## gaseous NiF2, name: nickel difluoride
binary-encounter-Bethe (BEB) theory on Hartree-Fock orbitals with an ωB97M-V threshold results
remark: not checked against measurements
k_ion (Maxwellian electrons, k_BT = 3 eV): 1.8e-16 m³/s

## gaseous SeO2Br, name: bromodioxoselenium
binary-encounter-Bethe (BEB) theory on G0W0 levels//ωB97X-D3(BJ) results
remark: not checked against measurements
k_ion (Maxwellian electrons, k_BT = 2 eV): 1.6e-16 m³/s
k_ion (Maxwellian electrons, k_BT = 3 eV): 1.6e-15 m³/s
k_ion (Maxwellian electrons, k_BT = 5 eV): 1.2e-14 m³/s
k_ion (Maxwellian electrons, k_BT = 10 eV): 6.7e-14 m³/s

## gaseous RuH2(PF3)2, name: dihydridobis(trifluorophosphine)ruthenium
binary-encounter-Bethe (BEB) theory on G0W0 levels//ωB97X-D3(BJ) results
remark: not checked against measurements
k_ion (Maxwellian electrons, k_BT = 2 eV): 4.5e-16 m³/s
k_ion (Maxwellian electrons, k_BT = 3 eV): 3.4e-15 m³/s
k_ion (Maxwellian electrons, k_BT = 5 eV): 2.1e-14 m³/s
k_ion (Maxwellian electrons, k_BT = 10 eV): 1.1e-13 m³/s

## gaseous TeCl, name: tellurium monochloride
binary-encounter-Bethe (BEB) theory on G0W0 levels//ωB97X-D3(BJ) results
remark: not checked against measurements
k_ion (Maxwellian electrons, k_BT = 2 eV): 5.7e-16 m³/s
k_ion (Maxwellian electrons, k_BT = 3 eV): 3.7e-15 m³/s
k_ion (Maxwellian electrons, k_BT = 5 eV): 1.9e-14 m³/s
k_ion (Maxwellian electrons, k_BT = 10 eV): 8.1e-14 m³/s

## gaseous MoO2(Me-amd)2, name: bis(N,N'-dimethylacetamidinato)dioxomolybdenum
binary-encounter-Bethe (BEB) theory on G0W0 levels//ωB97X-D3(BJ) results
remark: not checked against measurements
k_ion (Maxwellian electrons, k_BT = 2 eV): 1.3e-15 m³/s
k_ion (Maxwellian electrons, k_BT = 3 eV): 9e-15 m³/s
k_ion (Maxwellian electrons, k_BT = 5 eV): 5.4e-14 m³/s
k_ion (Maxwellian electrons, k_BT = 10 eV): 2.7e-13 m³/s

## gaseous BBrI2, name: bromodiiodoborane
binary-encounter-Bethe (BEB) theory on G0W0 levels//ωB97X-D3(BJ) results
remark: not checked against measurements
k_ion (Maxwellian electrons, k_BT = 2 eV): 7.6e-16 m³/s
k_ion (Maxwellian electrons, k_BT = 3 eV): 5.7e-15 m³/s
k_ion (Maxwellian electrons, k_BT = 5 eV): 3.3e-14 m³/s
k_ion (Maxwellian electrons, k_BT = 10 eV): 1.5e-13 m³/s

## gaseous SeCl4, name: selenium tetrachloride
binary-encounter-Bethe (BEB) theory on G0W0 levels//ωB97X-D3(BJ) results
remark: not checked against measurements
k_ion (Maxwellian electrons, k_BT = 2 eV): 3.9e-16 m³/s
k_ion (Maxwellian electrons, k_BT = 3 eV): 3.6e-15 m³/s
k_ion (Maxwellian electrons, k_BT = 5 eV): 2.5e-14 m³/s
k_ion (Maxwellian electrons, k_BT = 10 eV): 1.3e-13 m³/s

## gaseous Mn(SiH3)(CO)4, name: tetracarbonyl(silyl)manganese
binary-encounter-Bethe (BEB) theory on G0W0 levels//ωB97X-D3(BJ) results
remark: not checked against measurements
k_ion (Maxwellian electrons, k_BT = 2 eV): 5.3e-16 m³/s
k_ion (Maxwellian electrons, k_BT = 3 eV): 3.9e-15 m³/s
k_ion (Maxwellian electrons, k_BT = 5 eV): 2.4e-14 m³/s
k_ion (Maxwellian electrons, k_BT = 10 eV): 1.3e-13 m³/s

## gaseous Sn(SH)4, name: tetrakis(sulfanyl)tin
binary-encounter-Bethe (BEB) theory on G0W0 levels//ωB97X-D3(BJ) results
remark: not checked against measurements
k_ion (Maxwellian electrons, k_BT = 2 eV): 7.7e-16 m³/s
k_ion (Maxwellian electrons, k_BT = 3 eV): 6e-15 m³/s
k_ion (Maxwellian electrons, k_BT = 5 eV): 3.6e-14 m³/s
k_ion (Maxwellian electrons, k_BT = 10 eV): 1.7e-13 m³/s

## gaseous SeO2Br2, name: dibromodioxoselenium
binary-encounter-Bethe (BEB) theory on G0W0 levels//ωB97X-D3(BJ) results
remark: not checked against measurements
k_ion (Maxwellian electrons, k_BT = 2 eV): 2.1e-16 m³/s
k_ion (Maxwellian electrons, k_BT = 3 eV): 2.2e-15 m³/s
k_ion (Maxwellian electrons, k_BT = 5 eV): 1.6e-14 m³/s
k_ion (Maxwellian electrons, k_BT = 10 eV): 9.1e-14 m³/s

## gaseous RuF2(OH), name: difluoro(hydroxo)ruthenium
binary-encounter-Bethe (BEB) theory on G0W0 levels//ωB97X-D3(BJ) results
remark: not checked against measurements
k_ion (Maxwellian electrons, k_BT = 2 eV): 1.2e-16 m³/s
k_ion (Maxwellian electrons, k_BT = 3 eV): 1.2e-15 m³/s
k_ion (Maxwellian electrons, k_BT = 5 eV): 9.4e-15 m³/s
k_ion (Maxwellian electrons, k_BT = 10 eV): 5.5e-14 m³/s

## gaseous GeCl2Br, name: bromodichlorogermyl radical
binary-encounter-Bethe (BEB) theory on G0W0 levels//ωB97X-D3(BJ) results
remark: not checked against measurements
k_ion (Maxwellian electrons, k_BT = 2 eV): 3.4e-16 m³/s
k_ion (Maxwellian electrons, k_BT = 3 eV): 3.1e-15 m³/s
k_ion (Maxwellian electrons, k_BT = 5 eV): 2.1e-14 m³/s
k_ion (Maxwellian electrons, k_BT = 10 eV): 1.1e-13 m³/s

## gaseous AgBr, name: silver monobromide
binary-encounter-Bethe (BEB) theory on G0W0 levels//ωB97X-D3(BJ) results
remark: not checked against measurements
k_ion (Maxwellian electrons, k_BT = 2 eV): 5.7e-16 m³/s
k_ion (Maxwellian electrons, k_BT = 3 eV): 3.8e-15 m³/s
k_ion (Maxwellian electrons, k_BT = 5 eV): 2.1e-14 m³/s
k_ion (Maxwellian electrons, k_BT = 10 eV): 8.9e-14 m³/s

## gaseous SiS, name: silicon monosulfide
binary-encounter-Bethe (BEB) theory on G0W0 levels//ωB97X-D3(BJ) results
remark: not checked against measurements
k_ion (Maxwellian electrons, k_BT = 2 eV): 3.3e-16 m³/s
k_ion (Maxwellian electrons, k_BT = 3 eV): 2.6e-15 m³/s
k_ion (Maxwellian electrons, k_BT = 5 eV): 1.5e-14 m³/s
k_ion (Maxwellian electrons, k_BT = 10 eV): 6.8e-14 m³/s

## gaseous Zr(O)H2, name: dihydridooxozirconium
binary-encounter-Bethe (BEB) theory on G0W0 levels//ωB97X-D3(BJ) results
remark: not checked against measurements
k_ion (Maxwellian electrons, k_BT = 2 eV): 2.8e-16 m³/s
k_ion (Maxwellian electrons, k_BT = 3 eV): 2.3e-15 m³/s
k_ion (Maxwellian electrons, k_BT = 5 eV): 1.4e-14 m³/s
k_ion (Maxwellian electrons, k_BT = 10 eV): 6.3e-14 m³/s

## gaseous Si(NMe2)3(OMe), name: tris(dimethylamino)(methoxy)silane
binary-encounter-Bethe (BEB) theory on G0W0 levels//ωB97X-D3(BJ) results
remark: not checked against measurements
k_ion (Maxwellian electrons, k_BT = 2 eV): 1.1e-15 m³/s
k_ion (Maxwellian electrons, k_BT = 3 eV): 7.5e-15 m³/s
k_ion (Maxwellian electrons, k_BT = 5 eV): 4.5e-14 m³/s
k_ion (Maxwellian electrons, k_BT = 10 eV): 2.3e-13 m³/s

## gaseous Ir(CO)(CNMe), name: carbonyl(methyl isocyanide)iridium
binary-encounter-Bethe (BEB) theory on G0W0 levels//ωB97X-D3(BJ) results
remark: not checked against measurements
k_ion (Maxwellian electrons, k_BT = 2 eV): 1.6e-15 m³/s
k_ion (Maxwellian electrons, k_BT = 3 eV): 8.3e-15 m³/s
k_ion (Maxwellian electrons, k_BT = 5 eV): 3.8e-14 m³/s
k_ion (Maxwellian electrons, k_BT = 10 eV): 1.5e-13 m³/s

## gaseous BaF, name: barium monofluoride
binary-encounter-Bethe (BEB) theory on G0W0 levels//ωB97X-D3(BJ) results
remark: not checked against measurements; too low, as an outer core shell is left out
k_ion (Maxwellian electrons, k_BT = 2 eV): 6.4e-15 m³/s
k_ion (Maxwellian electrons, k_BT = 3 eV): 1.8e-14 m³/s
k_ion (Maxwellian electrons, k_BT = 5 eV): 4.7e-14 m³/s
k_ion (Maxwellian electrons, k_BT = 10 eV): 1.1e-13 m³/s

## gaseous GeH2(SMe2), name: (dimethyl sulfide)dihydridogermanium
binary-encounter-Bethe (BEB) theory on G0W0 levels//ωB97X-D3(BJ) results
remark: not checked against measurements
k_ion (Maxwellian electrons, k_BT = 2 eV): 1e-15 m³/s
k_ion (Maxwellian electrons, k_BT = 3 eV): 6.1e-15 m³/s
k_ion (Maxwellian electrons, k_BT = 5 eV): 3.1e-14 m³/s
k_ion (Maxwellian electrons, k_BT = 10 eV): 1.3e-13 m³/s

## gaseous Ru(CO)4(NH3), name: amminetetracarbonylruthenium
binary-encounter-Bethe (BEB) theory on G0W0 levels//ωB97X-D3(BJ) results
remark: not checked against measurements
k_ion (Maxwellian electrons, k_BT = 2 eV): 1e-15 m³/s
k_ion (Maxwellian electrons, k_BT = 3 eV): 5.9e-15 m³/s
k_ion (Maxwellian electrons, k_BT = 5 eV): 3.1e-14 m³/s
k_ion (Maxwellian electrons, k_BT = 10 eV): 1.5e-13 m³/s

## gaseous FeCl3, name: iron trichloride
binary-encounter-Bethe (BEB) theory on G0W0 levels//ωB97X-D3(BJ) results
remark: not checked against measurements
k_ion (Maxwellian electrons, k_BT = 2 eV): 2e-16 m³/s
k_ion (Maxwellian electrons, k_BT = 3 eV): 2.1e-15 m³/s
k_ion (Maxwellian electrons, k_BT = 5 eV): 1.6e-14 m³/s
k_ion (Maxwellian electrons, k_BT = 10 eV): 8.7e-14 m³/s

## gaseous ZnCpEt, name: (cyclopentadienyl)(ethyl)zinc
binary-encounter-Bethe (BEB) theory on G0W0 levels//ωB97X-D3(BJ) results
remark: not checked against measurements
k_ion (Maxwellian electrons, k_BT = 2 eV): 7.7e-16 m³/s
k_ion (Maxwellian electrons, k_BT = 3 eV): 5.3e-15 m³/s
k_ion (Maxwellian electrons, k_BT = 5 eV): 3e-14 m³/s
k_ion (Maxwellian electrons, k_BT = 10 eV): 1.5e-13 m³/s

## gaseous ZrCl4(NCMe), name: (acetonitrile)tetrachlorozirconium
binary-encounter-Bethe (BEB) theory on G0W0 levels//ωB97X-D3(BJ) results
remark: not checked against measurements
k_ion (Maxwellian electrons, k_BT = 2 eV): 5e-16 m³/s
k_ion (Maxwellian electrons, k_BT = 3 eV): 4.8e-15 m³/s
k_ion (Maxwellian electrons, k_BT = 5 eV): 3.3e-14 m³/s
k_ion (Maxwellian electrons, k_BT = 10 eV): 1.8e-13 m³/s

## gaseous Mo(NtBu)2Br2, name: dibromobis(tert-butylimido)molybdenum
binary-encounter-Bethe (BEB) theory on G0W0 levels//ωB97X-D3(BJ) results
remark: not checked against measurements
k_ion (Maxwellian electrons, k_BT = 2 eV): 1.1e-15 m³/s
k_ion (Maxwellian electrons, k_BT = 3 eV): 9.1e-15 m³/s
k_ion (Maxwellian electrons, k_BT = 5 eV): 5.8e-14 m³/s
k_ion (Maxwellian electrons, k_BT = 10 eV): 3e-13 m³/s